| Crystal | Case | Theory | Remark | Result |
|---|---|---|---|---|
| polar orthorhombic (Pca21) Hf0.5Zr0.5O2 with Mg on 3.12% of the cation sites and compensating vacancies on 1.56% of the O sites | (001) film at -2% biaxial strain, one quasi-random Zr16Hf15MgO63 cell, uniform polarization reversal through the tetragonal structure | DFT-PBEsol | the same calculation in r2SCAN+rVV10 missed its lab check; real films switch at far lower fields | intrinsic coercive field from the path's steepest slope (forward) 11.0 MV/cm; intrinsic coercive field from the path's steepest slope (backward) 10.1 MV/cm |
| reaction Ru(C6H6)(chd)* → Ru(chd)* + C6H6* on Ru(0001) precovered with 7.5 H per nm² | 1.59 nm² cell, chd: 1,3-cyclohexadiene | harmonic transition-state theory on rev-vdW-DF2 | this method missed its lab check on clean surfaces' barriers; the path may rise further; any barrier to entering the layer is left out; only an estimate, as no saddle converged; may be too fast, as any rise to the separated fragments isn't counted | log10 of the reaction probability per collision from the gas (300 °C, if the layer doesn't block it) -0.1 |
| the gas-phase dissociative ionization e⁻ + MoCl → Mo + Cl⁺ + 2 e⁻ | - | PBE0-D3(BJ)//ωB97X-D3(BJ) | not checked against measurements | thermochemical threshold energy at 0 K 16.72 eV |
| gas-phase reaction MoOF4 + Si(NH2)4 → Mo(NHSi(NH2)3)(OH)F4 | second reactant: a molecular model of an amino group; surface modeled: silicon nitride | ωB97X-D3(BJ) | - | Hirshfeld charge on the Mo in the first reactant 1.13 e; H-N distance (reacting bond in the second reactant) 1.01 Å; H-N Mayer bond order (reacting bond in the second reactant) 0.95 |
| gaseous NCl3 | name: nitrogen trichloride | r²SCAN-D4//ωB97X-D3(BJ) | this method's mean absolute error is over its lab check's limit | vertical ionization energy 10.12 eV |
| reaction Ni(Me-amd)2* + H* → Ni(Me-amd)* + HMe-amd* on Si-terminated NiSi2(111) | HMe-amd: N,N'-dimethylacetamidine, Me-amd: N,N'-dimethylacetamidinate | r²SCAN+rVV10//rev-vdW-DF2 | the same calculation in rev-vdW-DF2 missed its lab check; the saddle is only one stage's, and another may be higher; DFT didn't follow the whole path | activation barrier from the separately adsorbed reactants 1.46 eV |
| gas-phase dissociation GeCl3(O2CH)⁺ → GeCl3 + O2CH⁺ (rearranged) | - | ωB97M-V//ωB97X-D3(BJ) | not checked against measurements | dissociation energy at 0 K 0.82 eV |
| wurtzite GaN with Mg on 16.7% of the cation sites and Si on 16.7% of the cation sites | (0001) film at -2% biaxial strain, one quasi-random Ga32Mg8Si8N48 cell, single domain | r²SCAN+rVV10 | not checked against measurements | elastic constant C11 379 GPa; elastic constant C12 160 GPa; elastic constant C13 106 GPa; elastic constant C33 404 GPa; elastic constant C44 89 GPa |
| 4H-SiC | O-As pair (O(i)–As(Si)), 4H polytype, charge 0, spin 1/2, on the quasi-cubic site of Si, about C1 symmetry, nucleus: Si with 1 O at 1.63 Å and 3 C at 1.85 to 1.87 Å, with the most spin | PBEsol on HSE06 geometries | this charge is never the stable one; probably depends on the cell's size | net spin on the atom (in its Voronoi cell) 0.145 electrons |
| first activated complex in the rupture of the Si-Ge bond of the SiGe model cluster SiH2(GeH3)-GeH3 by H2O in aqueous medium | 3 further explicit waters, in pure water, associative path; at this point: Si-O forms and 2 H transfers | ωB97M-V/SMD//B3LYP-D4 | - | Si-Ge Wiberg bond order (bond to the leaving group) 0.95; intrinsic atomic orbital charge on the central Si 0.61 e; intrinsic atomic orbital charge on the leaving Ge 0.17 e; Si-O Wiberg bond order (forming bond) 0.41 |
| the transition state of the gas-phase reaction HF + Si(OH)(OSiH3)3 → H2O + SiF(OSiH3)3 | singlet path; second reactant: a molecular model of a lone silanol; surface modeled: silica | ωB97X-D3(BJ) | - | Si-F distance (forming bond) 2.04 Å; Si-F Mayer bond order (forming bond) 0.48 |
| bare Cu(111) surface | tetrakis(dimethylamido)hafnium adsorbed on a full inhibitor layer of acetic acid (bound by AcOH → C2H3O2* + ½ H2; 6.7 per nm²), less one molecule per cell,, 1.48 nm² supercell | transition-state theory on r²SCAN+rVV10 | not checked against measurements; with estimated vibrations | Arrhenius activation energy of molecular desorption (250 °C) 0.78 eV; log10 of the prefactor of molecular desorption in s⁻¹ (250 °C) 19.1; log10 of the rate constant of molecular desorption in s⁻¹ (150 °C) 9.8; log10 of the rate constant of molecular desorption in s⁻¹ (250 °C) 11.6; log10 of the rate constant of molecular desorption in s⁻¹ (350 °C) 12.8 |
| atomic O adsorbed on bare bixbyite Y2O3(111) | coverage of 0.52 × 10¹⁴ cm⁻² | r²SCAN+rVV10 | - | deformation energy of the surface 0.79 eV; interaction energy of the deformed adsorbate and surface -3.77 eV; nonlocal dispersion term of the adsorption energy -0.10 eV; zero-point energy change on adsorption 0.07 eV; highest harmonic wavenumber of the adsorbate 852 cm-1 |
| BH3 adsorbed on Rh(111) with an B precoverage of 23.8 nm⁻² | surface cell area 1.01 nm² | optB88-vdW//rev-vdW-DF2 | the same calculation in rev-vdW-DF2 missed its lab check on clean surfaces; the surface itself rearranges; the layer rearranges into a lower form than its reference; an adsorbed state may be short-lived; the layer has a lower arrangement that the search missed | adsorption energy (negative if bound) -2.04 eV; change in adsorption energy from the clean surface (positive if weaker) 0.40 eV |
| bare W(110) surface | isopropoxodimethylaluminium adsorbed on a full inhibitor layer of aniline (bound by aniline → C6H6N* + ½ H2; 2.0 per nm²), 1.48 nm² supercell | r²SCAN+rVV10 | - | shortest distance from the molecule's O to the surface's W 2.24 Å; shortest distance from the molecule's Al to the surface's W 2.79 Å; height of the precursor's Al above the undisturbed layer's top heavy atom 0.0 Å |
| the aqueous equilibrium [BF2(OH)(H2O)] + HF ⇌ [BF3(H2O)] + H2O | - | LC-ωPBE-D3(BJ)/SMD//B3LYP-D4 with no outer waters | not checked against measurements, and ωB97M-V/SMD's mean absolute error on binding constants is 8.1 log units | log10 of the equilibrium constant at 25 °C 5.3 |